Calculated properties

r²SCAN+rVV10 predicts that CuAu-ordered GaSb0.5As0.5 (P-4m2) has a root mean square atomic displacement (Ga, ∥ c, 298 K) of 0.099 Å, an rms displacement of Ga perpendicular to c at 298 K of 0.100 Å, a root mean square atomic displacement (Sb, ∥ c, 298 K) of 0.090 Å, an rms displacement of Sb perpendicular to c at 298 K of 0.094 Å, a root mean square atomic displacement (As, ∥ c, 298 K) of 0.092 Å and an rms displacement of As perpendicular to c at 298 K of 0.091 Å.

r²SCAN gives Ba4O8RhSb (Cmmm) a Ba a-axis RMS displacement at 298 K of 0.082 Å, a u_rms(Ba) along b at 298 K of 0.073 Å, a root mean square atomic displacement (Ba, ∥ c, 298 K) of 0.083 Å, a Rh a-axis RMS displacement at 298 K of 0.054 Å, a u_rms(Rh) along b at 298 K of 0.060 Å and a root mean square atomic displacement (Rh, ∥ c, 298 K) of 0.054 Å.

r²SCAN gives ordered Ba0.5Sr0.5Si2 (Pnma) a Si a-axis RMS displacement at 298 K of 0.127 Å, a u_rms(Si) along b at 298 K of 0.124 Å and a root mean square atomic displacement (Si, ∥ c, 298 K) of 0.124 Å.

r²SCAN predicts that B2Er2Na2O10Te (P2_1/c) has an O a-axis RMS displacement at 298 K of 0.085 Å, a u_rms(O) along b at 298 K of 0.090 Å and a root mean square atomic displacement (O, ∥ c, 298 K) of 0.083 Å.

r²SCAN+U predicts that BaCo3(P2O7)2 (P21/c) has a P a-axis RMS displacement at 298 K of 0.069 Å, a u_rms(P) along b at 298 K of 0.077 Å, a root mean square atomic displacement (P, ∥ c, 298 K) of 0.066 Å, an O a-axis RMS displacement at 298 K of 0.089 Å, a u_rms(O) along b at 298 K of 0.095 Å and a root mean square atomic displacement (O, ∥ c, 298 K) of 0.088 Å.

r²SCAN+U predicts that BCoO3 (R-3c) has a root mean square atomic displacement (Co, ∥ c, 298 K) of 0.048 Å, an rms displacement of Co perpendicular to c at 298 K of 0.043 Å, a root mean square atomic displacement (B, ∥ c, 298 K) of 0.066 Å, an rms displacement of B perpendicular to c at 298 K of 0.053 Å, a root mean square atomic displacement (O, ∥ c, 298 K) of 0.067 Å and an rms displacement of O perpendicular to c at 298 K of 0.055 Å.

r²SCAN gives NiAuF (Pmn21) a F a-axis RMS displacement at 298 K of 0.099 Å, a u_rms(F) along b at 298 K of 0.117 Å and a root mean square atomic displacement (F, ∥ c, 298 K) of 0.113 Å.

r²SCAN predicts that La5Nb2O12 (C2/m) has an O a-axis RMS displacement at 298 K of 0.085 Å, a u_rms(O) along b at 298 K of 0.084 Å and a root mean square atomic displacement (O, ∥ c, 298 K) of 0.086 Å.

r²SCAN predicts that BaHfO6SrZr (P2_1) has a Ba a-axis RMS displacement at 298 K of 0.077 Å, a u_rms(Ba) along b at 298 K of 0.081 Å, a root mean square atomic displacement (Ba, ∥ c, 298 K) of 0.080 Å, a Sr a-axis RMS displacement at 298 K of 0.090 Å, a u_rms(Sr) along b at 298 K of 0.114 Å and a root mean square atomic displacement (Sr, ∥ c, 298 K) of 0.097 Å.

r²SCAN predicts that NiSiTe (Pca2_1) has a Ni a-axis RMS displacement at 298 K of 0.068 Å, a u_rms(Ni) along b at 298 K of 0.070 Å, a root mean square atomic displacement (Ni, ∥ c, 298 K) of 0.067 Å, a Si a-axis RMS displacement at 298 K of 0.079 Å, a u_rms(Si) along b at 298 K of 0.078 Å and a root mean square atomic displacement (Si, ∥ c, 298 K) of 0.082 Å.

r²SCAN+rVV10 gives Rb3Sc3Te8Th (R-3m) a root mean square atomic displacement (Rb, ∥ c, 298 K) of 0.129 Å, an rms displacement of Rb perpendicular to c at 298 K of 0.160 Å, a root mean square atomic displacement (Sc, ∥ c, 298 K) of 0.123 Å, an rms displacement of Sc perpendicular to c at 298 K of 0.105 Å, a root mean square atomic displacement (Th, ∥ c, 298 K) of 0.129 Å and an rms displacement of Th perpendicular to c at 298 K of 0.099 Å.

r²SCAN gives olivine Mg2O4Si an O a-axis RMS displacement at 298 K of 0.074 Å, a u_rms(O) along b at 298 K of 0.071 Å and a root mean square atomic displacement (O, ∥ c, 298 K) of 0.066 Å.

r²SCAN predicts that AsEuFZn (P4/nmm) has a root mean square atomic displacement (Eu, ∥ c, 298 K) of 0.108 Å, an rms displacement of Eu perpendicular to c at 298 K of 0.092 Å, a root mean square atomic displacement (Zn, ∥ c, 298 K) of 0.116 Å, an rms displacement of Zn perpendicular to c at 298 K of 0.103 Å, a root mean square atomic displacement (As, ∥ c, 298 K) of 0.096 Å and an rms displacement of As perpendicular to c at 298 K of 0.093 Å.

r²SCAN predicts that BH4NO8P2Zn (P-1) has a N a-axis RMS displacement at 298 K of 0.139 Å, a u_rms(N) along b at 298 K of 0.138 Å, a root mean square atomic displacement (N, ∥ c, 298 K) of 0.142 Å, a H a-axis RMS displacement at 298 K of 0.203 Å, a u_rms(H) along b at 298 K of 0.206 Å and a root mean square atomic displacement (H, ∥ c, 298 K) of 0.208 Å.

r²SCAN gives MnN3Sr2 (P-1) a N a-axis RMS displacement at 298 K of 0.102 Å, a u_rms(N) along b at 298 K of 0.092 Å and a root mean square atomic displacement (N, ∥ c, 298 K) of 0.085 Å.

r²SCAN gives AlCoLa3S7 (P6_3) a root mean square atomic displacement (La, ∥ c, 298 K) of 0.103 Å, an rms displacement of La perpendicular to c at 298 K of 0.090 Å, a root mean square atomic displacement (Co, ∥ c, 298 K) of 0.111 Å, an rms displacement of Co perpendicular to c at 298 K of 0.111 Å, a root mean square atomic displacement (Al, ∥ c, 298 K) of 0.081 Å and an rms displacement of Al perpendicular to c at 298 K of 0.097 Å.

r²SCAN predicts that IrO4Ta (I4_1md) has a root mean square atomic displacement (Ir, ∥ c, 298 K) of 0.052 Å, an rms displacement of Ir perpendicular to c at 298 K of 0.048 Å, a root mean square atomic displacement (Ta, ∥ c, 298 K) of 0.062 Å, an rms displacement of Ta perpendicular to c at 298 K of 0.058 Å, a root mean square atomic displacement (O, ∥ c, 298 K) of 0.065 Å and an rms displacement of O perpendicular to c at 298 K of 0.075 Å.

r²SCAN gives Ca2LaO6Ru (Pc) a Ru a-axis RMS displacement at 298 K of 0.058 Å, a u_rms(Ru) along b at 298 K of 0.057 Å, a root mean square atomic displacement (Ru, ∥ c, 298 K) of 0.059 Å, an O a-axis RMS displacement at 298 K of 0.090 Å, a u_rms(O) along b at 298 K of 0.089 Å and a root mean square atomic displacement (O, ∥ c, 298 K) of 0.093 Å.

r²SCAN predicts that BeF6HoK (P2_1/m) has a K a-axis RMS displacement at 298 K of 0.128 Å, a u_rms(K) along b at 298 K of 0.133 Å, a root mean square atomic displacement (K, ∥ c, 298 K) of 0.136 Å, a Ho a-axis RMS displacement at 298 K of 0.080 Å, a u_rms(Ho) along b at 298 K of 0.071 Å and a root mean square atomic displacement (Ho, ∥ c, 298 K) of 0.076 Å.

r²SCAN predicts that YScS3 (Pnma) has a S a-axis RMS displacement at 298 K of 0.098 Å, a u_rms(S) along b at 298 K of 0.082 Å and a root mean square atomic displacement (S, ∥ c, 298 K) of 0.086 Å.

r²SCAN gives CuMgO12P4 (C2/c) a P a-axis RMS displacement at 298 K of 0.075 Å, a u_rms(P) along b at 298 K of 0.071 Å, a root mean square atomic displacement (P, ∥ c, 298 K) of 0.081 Å, an O a-axis RMS displacement at 298 K of 0.101 Å, a u_rms(O) along b at 298 K of 0.102 Å and a root mean square atomic displacement (O, ∥ c, 298 K) of 0.104 Å.

r²SCAN gives MnS14Si2Y6 (P3) a root mean square atomic displacement (Y, ∥ c, 298 K) of 0.094 Å, an rms displacement of Y perpendicular to c at 298 K of 0.085 Å, a root mean square atomic displacement (Mn, ∥ c, 298 K) of 0.117 Å, an rms displacement of Mn perpendicular to c at 298 K of 0.089 Å, a root mean square atomic displacement (Si, ∥ c, 298 K) of 0.071 Å and an rms displacement of Si perpendicular to c at 298 K of 0.083 Å.

r²SCAN gives GaMgO4Rh (P4_122) a root mean square atomic displacement (Mg, ∥ c, 298 K) of 0.071 Å, an rms displacement of Mg perpendicular to c at 298 K of 0.070 Å, a root mean square atomic displacement (Ga, ∥ c, 298 K) of 0.063 Å, an rms displacement of Ga perpendicular to c at 298 K of 0.061 Å, a root mean square atomic displacement (Rh, ∥ c, 298 K) of 0.052 Å and an rms displacement of Rh perpendicular to c at 298 K of 0.052 Å.

r²SCAN predicts that CuKO (I4/mmm) has a root mean square atomic displacement (K, ∥ c, 298 K) of 0.126 Å, an rms displacement of K perpendicular to c at 298 K of 0.133 Å, a root mean square atomic displacement (Cu, ∥ c, 298 K) of 0.128 Å, an rms displacement of Cu perpendicular to c at 298 K of 0.112 Å, a root mean square atomic displacement (O, ∥ c, 298 K) of 0.142 Å and an rms displacement of O perpendicular to c at 298 K of 0.113 Å.

r²SCAN gives B2HfO6Sr (R-3) a root mean square atomic displacement (Sr, ∥ c, 298 K) of 0.086 Å, an rms displacement of Sr perpendicular to c at 298 K of 0.097 Å, a root mean square atomic displacement (Hf, ∥ c, 298 K) of 0.078 Å, an rms displacement of Hf perpendicular to c at 298 K of 0.063 Å, a root mean square atomic displacement (B, ∥ c, 298 K) of 0.087 Å and an rms displacement of B perpendicular to c at 298 K of 0.073 Å.

r²SCAN gives CuNb2O6 (P-1) a Cu a-axis RMS displacement at 298 K of 0.117 Å, a u_rms(Cu) along b at 298 K of 0.071 Å, a root mean square atomic displacement (Cu, ∥ c, 298 K) of 0.068 Å, a Nb a-axis RMS displacement at 298 K of 0.059 Å, a u_rms(Nb) along b at 298 K of 0.063 Å and a root mean square atomic displacement (Nb, ∥ c, 298 K) of 0.067 Å.

r²SCAN gives Ag3AsO4 (C2/c) an Ag a-axis RMS displacement at 298 K of 0.162 Å, a u_rms(Ag) along b at 298 K of 0.142 Å, a root mean square atomic displacement (Ag, ∥ c, 298 K) of 0.134 Å, an As a-axis RMS displacement at 298 K of 0.114 Å, a u_rms(As) along b at 298 K of 0.123 Å and a root mean square atomic displacement (As, ∥ c, 298 K) of 0.105 Å.

r²SCAN+U gives CoF4K2 (C2/m) a F a-axis RMS displacement at 298 K of 0.136 Å, a u_rms(F) along b at 298 K of 0.133 Å and a root mean square atomic displacement (F, ∥ c, 298 K) of 0.131 Å.

r²SCAN predicts that ScFe6Sn6 (P6/mmm) has a root mean square atomic displacement (Sc, ∥ c, 298 K) of 0.113 Å, an rms displacement of Sc perpendicular to c at 298 K of 0.088 Å, a root mean square atomic displacement (Fe, ∥ c, 298 K) of 0.069 Å, an rms displacement of Fe perpendicular to c at 298 K of 0.078 Å, a root mean square atomic displacement (Sn, ∥ c, 298 K) of 0.072 Å and an rms displacement of Sn perpendicular to c at 298 K of 0.077 Å.

r²SCAN predicts that K2Li14O14Pb3 (Immm) has a K a-axis RMS displacement at 298 K of 0.160 Å, a u_rms(K) along b at 298 K of 0.189 Å, a root mean square atomic displacement (K, ∥ c, 298 K) of 0.165 Å, a Li a-axis RMS displacement at 298 K of 0.100 Å, a u_rms(Li) along b at 298 K of 0.117 Å and a root mean square atomic displacement (Li, ∥ c, 298 K) of 0.112 Å.

r²SCAN gives AgBO4Zn2 (I-42m) a root mean square atomic displacement (O, ∥ c, 298 K) of 0.093 Å and an rms displacement of O perpendicular to c at 298 K of 0.079 Å.

r²SCAN+U predicts that Co(VO)2(PO4)2·4H2O (P-1) has a Co a-axis RMS displacement at 298 K of 0.119 Å, a u_rms(Co) along b at 298 K of 0.118 Å, a root mean square atomic displacement (Co, ∥ c, 298 K) of 0.098 Å, a V a-axis RMS displacement at 298 K of 0.069 Å, a u_rms(V) along b at 298 K of 0.070 Å and a root mean square atomic displacement (V, ∥ c, 298 K) of 0.078 Å.